MACE-MPA-0 (machine-learned potential) gives cubic Ta3Ni intermetallic (Pm-3n) a Poisson's ratio (Voigt–Reuss–Hill average) of 0.289, a vL (polycrystal) of 4.296 km s⁻¹, an aggregate shear-wave velocity VS of 2.340 km s⁻¹ and a θD^el of 307.5 K.

DFT-PBEsol gives orthorhombic Mg2PtPd intermetallic (Cmmm) a Poisson's ratio (Voigt–Reuss–Hill average) of 0.308, a vL (polycrystal) of 4.518 km s⁻¹, an aggregate shear-wave velocity VS of 2.378 km s⁻¹ and a θD^el of 318.3 K.

DFT-PBEsol predicts that orthorhombic yttrium platinum silicide Y2PtSi (Amm2) has a Poisson's ratio (Voigt–Reuss–Hill average) of 0.316, a vL (polycrystal) of 4.494 km s⁻¹, an aggregate shear-wave velocity VS of 2.332 km s⁻¹ and a θD^el of 278.9 K.

DFT-HSE06 predicts that cubic Zr8CN (Fm-3m) has a Poisson's ratio (Voigt–Reuss–Hill average) of 0.275, a vL (polycrystal) of 5.973 km s⁻¹, an aggregate shear-wave velocity VS of 3.330 km s⁻¹ and a θD^el of 412.1 K.

DFT-PBEsol gives Y2InGe (Amm2) a Poisson's ratio (Voigt–Reuss–Hill average) of 0.242, a vL (polycrystal) of 4.716 km s⁻¹, an aggregate shear-wave velocity VS of 2.752 km s⁻¹ and a θD^el of 312.4 K.

DFT-r2SCAN predicts that cubic MoV2 intermetallic (Fd-3m) has a Poisson's ratio (Voigt–Reuss–Hill average) of 0.341, a vL (polycrystal) of 6.587 km s⁻¹, an aggregate shear-wave velocity VS of 3.235 km s⁻¹ and a θD^el of 446.7 K.

DFT-r2SCAN predicts that monoclinic In2ZnAu2Se4S (Cm) has a Poisson's ratio (Voigt–Reuss–Hill average) of 0.365, a vL (polycrystal) of 3.074 km s⁻¹, an aggregate shear-wave velocity VS of 1.417 km s⁻¹ and a θD^el of 160.5 K.

PET-OMAD-S (machine-learned potential) predicts that cubic silver vanadium telluride Ag3VTe4 (P-43m) has a Poisson's ratio (Voigt–Reuss–Hill average) of 0.362, a vL (polycrystal) of 1.850 km s⁻¹, an aggregate shear-wave velocity VS of 0.861 km s⁻¹ and a θD^el of 90.94 K.

DFT-PBEsol gives cubic cadmium scandium oxide CdSc3O (Pm-3m) a Poisson's ratio (Voigt–Reuss–Hill average) of 0.207, a vL (polycrystal) of 6.381 km s⁻¹, an aggregate shear-wave velocity VS of 3.880 km s⁻¹ and a θD^el of 497.5 K.

SOGGA gives cubic magnesium fluorotitanate (Fm-3m) a Poisson's ratio (Voigt–Reuss–Hill average) of 0.284, a vL (polycrystal) of 7.157 km s⁻¹, an aggregate shear-wave velocity VS of 3.928 km s⁻¹ and a θD^el of 538.1 K.

DFT-HSE06 gives MgZrCu4 (F-43m) a Poisson's ratio (Voigt–Reuss–Hill average) of 0.296, a vL (polycrystal) of 5.123 km s⁻¹, an aggregate shear-wave velocity VS of 2.757 km s⁻¹ and a θD^el of 374.0 K.

DFT-PBEsol gives cubic potassium tin niobium oxide K2SnNbO6 (Fm-3m) a Poisson's ratio (Voigt–Reuss–Hill average) of 0.262, a vL (polycrystal) of 7.523 km s⁻¹, an aggregate shear-wave velocity VS of 4.274 km s⁻¹ and a θD^el of 598.7 K.

DFT-PBEsol gives TiVCr4 (F-43m) a Poisson's ratio (Voigt–Reuss–Hill average) of 0.337, a vL (polycrystal) of 7.113 km s⁻¹, an aggregate shear-wave velocity VS of 3.527 km s⁻¹ and a θD^el of 507.2 K.

DFT-PBEsol predicts that cubic HfRuCoAl intermetallic (F-43m) has a Poisson's ratio (Voigt–Reuss–Hill average) of 0.274, a vL (polycrystal) of 5.685 km s⁻¹, an aggregate shear-wave velocity VS of 3.171 km s⁻¹ and a θD^el of 435.1 K.

In experiments on Fe (Im-3m), the Poisson's ratio is 0.291 (treated as isotropic solid) and the longitudinal speed of sound is 5.85 km/s (polycrystal, 293 K). In experiments on Fe (phase not stated), the transverse speed of sound is 3240 m/s, or 3.24 km/s (polycrystal, 293 K, isotropic, unbounded solid) and the Debye temperature is 470 K (mostly from low-temperature calorimetry). DFT (LDA) predicts that cubic elemental iron (Fm-3m) (remark: doubtful) has a Poisson's ratio (Voigt–Reuss–Hill average) of 0.258, a vL (polycrystal) of 7.953 km s⁻¹, an aggregate shear-wave velocity VS of 4.542 km s⁻¹ and a θD^el of 706.5 K.

DFT-PBEsol predicts that cubic CdLaAuGa intermetallic (F-43m) has a Poisson's ratio (Voigt–Reuss–Hill average) of 0.377, a vL (polycrystal) of 3.289 km s⁻¹, an aggregate shear-wave velocity VS of 1.462 km s⁻¹ and a θD^el of 175.7 K.